Calculated properties

At the HSE06 level, BeCd$_{2}$ZnTe$_{4}$ (R3m, No. 160) (+1% isotropic strain within the (0001) plane) shows a lowest zone-centre optic mode frequency (negative when imaginary) of 28.45 1/cm. According to LDA, Al$_{2}$SbBi (I$\bar{4}$2d, No. 122) has a lowest zone-centre optic mode frequency (negative when imaginary) of 51.73 1/cm. At the GGA-PBEsol level, Mg$_{3}$TaN$_{3}$ (Cmcm, No. 63) (+2% isotropic strain within the (100) plane) shows a lowest zone-centre optic mode frequency (negative when imaginary) of 38.33 1/cm. According to HSE06, ZrSn$_{2}$ (Cmcm, No. 63) has a lowest zone-centre optic mode frequency (negative when imaginary) of 73.14 1/cm. At the GGA-PBEsol level, Ba$_{3}$SrHf$_{4}$O$_{12}$ (Amm2, No. 38) (+3.6% isotropic strain within the (001) plane) shows a lowest zone-centre optic mode frequency (negative when imaginary) of -54.76 1/cm, an average high-frequency dielectric constant of 4.681 and a zero-frequency electronic refractive index (directional average) of 2.163. According to PET-OMat-S (machine-learned potential), nickel niobate (NiNb$_{2}$O$_{6}$) (C2/m, No. 12) has a lowest zone-centre optic mode frequency (negative when imaginary) of -104.0 1/cm. At the HSE06 level, manganese monogermanide (MnGe) (P6/mmm, No. 191) (keeping the MnSn lattice) shows a lowest zone-centre optic mode frequency (negative when imaginary) of 58.08 1/cm. At the r²SCAN level, Ta$_{3}$W$_{2}$V (P4/mmm, No. 123) shows a lowest zone-centre optic mode frequency (negative when imaginary) of 64.02 1/cm. According to HSEsol, ZrNbMo$_{2}$Ge$_{2}$ (P4mm, No. 99) has a lowest zone-centre optic mode frequency (negative when imaginary) of 112.8 1/cm. According to GFN1-xTB (tight binding), InGa2Al2As5 (I-4m2) (-1.5% uniaxial strain along [110]) has a lowest zone-centre optic mode frequency (negative when imaginary) of 26.38 1/cm. At the HSE06 level, Li$_{3}$Sn (Fm$\bar{3}$m, No. 225) (P = 3 GPa) shows a lowest zone-centre optic mode frequency (negative when imaginary) of 241.3 1/cm. At the PET-OMAD-S+D3(BJ) (machine-learned potential) level, TlPS2Se2 (C2) shows a lowest zone-centre optic mode frequency (negative when imaginary) of 45.77 1/cm, an isotropic average of the lattice thermal conductivity tensor at 300 K of 0.803 W m-1 K-1 and a mean κ$_{lat}$ of the monoisotopic crystal at T = 300 K of 0.809 W m-1 K-1.